First-principles data

Formula & Case & Functional & Remark & ¹¹⁵In nuclear quadrupole coupling constant (C_Q) [MHz] \\
\hline
amorphous phase of In-Ga-Zn-O with 2:2:1 cation stoichiometry & In atom (bonded to 6 O at 2.05 to 2.47 Å), quenched structure 8, no defects & HSE06 on r²SCAN geometries & such values missed their lab check, which had only other elements; a learned potential made the glass; the sign means little, as η is near 1 & 227 \\
amorphous InGaZnO4 & In atom (bonded to 5 O at 2.08 to 2.29 Å), quenched structure 1, no defects & r²SCAN with semicore states & such values missed their lab check, which had only other elements; a learned potential made the glass & 287 \\